PBE+D3(BJ) run on SnO (tin(II) oxide) [Cmc21] finished: formation energy from the elements = -1.2 eV per atom; vs measured: SnO (P4/nmm): formation enthalpy -280.7 kJ/mol (298 K)
DFT (PBEsol) run on Hf2WGeO8 [P2] finished: formation energy from the elements = -2.7 eV per atom
SevenNet-l3i5 (machine-learned potential) run on hafnium cobalt silicide (HfCoSi) [F-43m] finished: formation energy from the elements = -0.7 eV per atom
MACE-MPA-0 (machine-learned potential) run on TiAl2N3 [Pmmn] finished: formation energy from the elements = -1.3 eV per atom
SCAN run on LiAg7 intermetallic [Fm-3m] finished: formation energy from the elements = -0.1 eV per atom
r2SCAN meta-GGA run on mercury zinc selenide (HgZnSe2) [P3m1] finished: formation energy from the elements = -0.5 eV per atom
DFT (PBEsol) run on BaPbTi2O6 [Amm2] finished: formation energy from the elements = -2.8 eV per atom
DFT (PBE) run on ZrTiCr2Fe2 [Amm2] finished: formation energy from the elements = -0.2 eV per atom